{"formula": "HfN2Ti", "sg": "R-3m, rhombohedral", "case": "neutral V(Hf) defect", "xc": "r2SCAN", "formation energy of a vacancy of the most electropositive element [eV]": 1.92, "vacancy-induced change in total magnetic moment [Bohr magnetons]": 0.00}